Calculated properties

Formula & Theory & Remark & Static dielectric constant ε$_{0}$ \\
\hline
amorphous Si62Al22Ca16 oxynitride with 46% N & r2SCAN & a learned potential made the glass & 8.43 \\
amorphous Zr76Sr18Sc6 oxynitride with 20% N & r2SCAN & a learned potential made the glass & 22.3 \\
Sn$_{0.51}$Al$_{0.3}$Ga$_{0.19}$O$_{1.755}$ glass & r2SCAN & a learned potential made the glass & 13.8 \\
amorphous As33Sb31S26Se10 & r2SCAN & a learned potential made the glass & 22.1 \\
amorphous Zr44Mg31Hf25 oxynitride with 13% N & r2SCAN & a learned potential made the glass & 20.5 \\
In$_{0.45}$Ge$_{0.24}$Sn$_{0.23}$W$_{0.08}$O$_{1.855}$ glass & r2SCAN & a learned potential made the glass & 13.7 \\
Al$_{0.63}$La$_{0.37}$O$_{1.5}$ glass & r2SCAN & a learned potential made the glass & 15.1 \\
HfZrSiO$_{x}$N$_{y}$ glass (Hf:Zr:Si = 61:23:16, O:N = 91:9) & r2SCAN & a learned potential made the glass & 17.1 \\
Ta$_{0.5}$Sr$_{0.27}$Hf$_{0.18}$Si$_{0.05}$O$_{1.98}$ glass & r2SCAN & a learned potential made the glass & 15.5 \\
Ga$_{0.12}$Si$_{0.25}$Te$_{0.42}$Se$_{0.21}$ glass & r2SCAN & a learned potential made the glass & 10.3 \\
Sn$_{0.13}$Se$_{0.87}$ glass & r2SCAN & a learned potential made the glass & 9.38 \\
In$_{0.54}$Ga$_{0.25}$Al$_{0.21}$O$_{1.5}$ glass & r2SCAN & a learned potential made the glass & 13.4 \\
In$_{0.65}$Zn$_{0.25}$Si$_{0.1}$O$_{1.425}$ glass & r2SCAN & a learned potential made the glass & 13.7 \\
SiBO$_{x}$N$_{y}$ glass (Si:B = 58:42, O:N = 64:36) & r2SCAN & a learned potential made the glass & 4.73 \\
amorphous Ge49Ta27Pb14La10 oxide & r2SCAN & a learned potential made the glass & 12.4 \\
In$_{0.43}$Sn$_{0.31}$Mg$_{0.26}$O$_{1.525}$ glass & r2SCAN & a learned potential made the glass & 14.6 \\
non-crystalline B$_{13}$C$_{43}$O$_{6}$Si$_{38}$ (2.226 g/cc) & r2SCAN & a learned potential made the glass & 9.21 \\
In$_{0.36}$Ga$_{0.25}$Zn$_{0.25}$Sn$_{0.14}$O$_{1.445}$ glass & r2SCAN & a learned potential made the glass & 15.0 \\
Sn$_{0.58}$Ge$_{0.28}$In$_{0.14}$O$_{1.93}$ glass & r2SCAN & a learned potential made the glass & 13.5 \\
Sn$_{0.69}$In$_{0.22}$Ga$_{0.09}$O$_{1.85}$ glass & r2SCAN & a learned potential made the glass & 15.4 \\
La$_{0.8}$Zr$_{0.13}$Hf$_{0.07}$O$_{1.6}$ glass & r2SCAN & a learned potential made the glass & 26.8 \\
In$_{0.37}$Zn$_{0.34}$Sn$_{0.29}$O$_{1.48}$ glass & r2SCAN & a learned potential made the glass & 14.9 \\
In$_{0.75}$W$_{0.2}$Sn$_{0.05}$O$_{1.825}$ glass & r2SCAN & a learned potential made the glass & 18.1 \\
SiBaAlBO$_{x}$N$_{y}$ glass (Si:Ba:Al:B = 84:6:5:5, O:N = 20:80) & r2SCAN & a learned potential made the glass & 8.38 \\